Calculated properties

Hf$_{3}$SiC$_{4}$ (space group R3m) was studied in r²SCAN, where its volume per atom equals 12.3 Å³ per atom.